Q: What does PET-OMAD-S (machine-learned potential) give for B<sub>6</sub>Sr (Pm-3m, No. 221)?
A: The volume is 10 Å³ per atom.

Task: estimate the PBE result for AlInN<sub>4</sub>Sc<sub>2</sub> (R3m, No. 160).
Answer: volume 11 Å³ per atom